{"compound": "calcium titanate", "space_group": "No. 99", "method": "PBE0", "calculated band-gap energy [eV]": 4.62, "measured": "CaTiO3 (Pnma): band gap 3.62 eV"}
{"compound": "ordered SnS0.5Se1.5", "space_group": "No. 156", "system": "pressure: 6 GPa", "method": "GW (G0W0 from PBE)", "calculated band-gap energy [eV]": 0.31}
{"compound": "strontium zirconate", "space_group": "No. 127", "method": "PBE0@PBE", "calculated band-gap energy [eV]": 5.91}
{"compound": "Bi2O6TiZn", "space_group": "No. 146", "method": "PBEsol", "calculated band-gap energy [eV]": 2.68}
{"compound": "Mg7SeTe6", "space_group": "No. 166", "system": "under biaxial strain of +2.4% in the (0001) plane, other dimensions fixed", "method": "PBEsol+D3(BJ)", "calculated band-gap energy [eV]": 0.41}
{"compound": "Mg2ZnO3", "space_group": "P-3m1", "system": "+1% biaxial strain in the (11-20) plane", "method": "WC", "calculated band-gap energy [eV]": 2.93}
{"compound": "GeO6Zn5", "space_group": "No. 156", "method": "PBE", "calculated band-gap energy [eV]": 0.37}
{"compound": "Al2NbPt", "space_group": "No. 119", "method": "revPBE", "calculated band-gap energy [eV]": 0.00}
{"compound": "ordered Ge0.5Si0.5O2", "space_group": "No. 65", "method": "PBE+D3(BJ)", "calculated band-gap energy [eV]": 3.12}
{"compound": "C", "space_group": "R-3", "method": "PBEsol", "calculated band-gap energy [eV]": 3.36, "measured": "C (diamond, Fd-3m): band gap 5.45 eV (298 K)"}
{"compound": "AlGaInN3", "space_group": "No. 156", "system": "pressure: 1.5 GPa", "method": "PBE", "calculated band-gap energy [eV]": 0.83}
{"compound": "Cl4PbSn", "space_group": "No. 166", "method": "PBE0@PBE", "calculated band-gap energy [eV]": 4.67}